rev-vdW-DF2 run on CH3OH* → CH3O* + H* on Ru(0001) at a DMBD precoverage of 1.3 nm⁻², 1.59 nm² cell, dmbd: 2,3-dimethylbutadiene finished: O-H bond length in the transition state (breaking bond) = 1.40 angstrom, magnitude of the TS imaginary frequency with the slab atoms held fixed = 1168 cm⁻¹, transition-state net Bader charge of the adsorbate = -0.40 e, ZPE difference between transition state and initial state = -0.23 eV
rev-vdW-DF2 run on CHOH* → HCO* + H* on the Al-terminated NiAl(100) surface finished: O-H bond length in the transition state (breaking bond) = 1.31 angstrom, magnitude of the TS imaginary frequency with the slab atoms held fixed = 1360 cm⁻¹, transition-state net Bader charge of the adsorbate = -2.10 e, ZPE difference between transition state and initial state = -0.17 eV
rev-vdW-DF2 run on surface reaction H2O* → OH* + H* on aluminum-terminated D023-ZrAl3(110) finished: O-H bond length in the transition state (breaking bond) = 1.31 angstrom, magnitude of the TS imaginary frequency with the slab atoms held fixed = 1226 cm⁻¹, transition-state net Bader charge of the adsorbate = -0.88 e, ZPE difference between transition state and initial state = -0.18 eV
rev-vdW-DF2 run on CH3C(CH)OH* → CH3C(CH)O* + H* on Al/Ru-terminated RuAl(110) finished: O-H bond length in the transition state (breaking bond) = 1.32 angstrom, magnitude of the TS imaginary frequency with the slab atoms held fixed = 1299 cm⁻¹, transition-state net Bader charge of the adsorbate = -1.18 e, ZPE difference between transition state and initial state = -0.17 eV
rev-vdW-DF2 run on the reaction H2O* + F* → HF* + OH* on Al/Cu-terminated θ-CuAl2(101) finished: O-H bond length in the transition state (breaking bond) = 2.50 angstrom, H-F bond length in the transition state (forming bond) = 0.94 angstrom, magnitude of the TS imaginary frequency with the slab atoms held fixed = 316 cm⁻¹, transition-state net Bader charge of the adsorbate = -0.87 e, ZPE difference between transition state and initial state = -0.06 eV
rev-vdW-DF2 run on reaction CH3OH* + Cl* → CH3O* + HCl* on Mo(110) precovered with 8.9 Cl per nm², 1.12 nm² cell (remark: the saddle has no imaginary mode on a rigid slab) finished: O-H bond length in the transition state (breaking bond) = 1.11 angstrom, H-Cl bond length in the transition state (forming bond) = 1.66 angstrom, transition-state net Bader charge of the adsorbate = -0.66 e, ZPE difference between transition state and initial state = -0.03 eV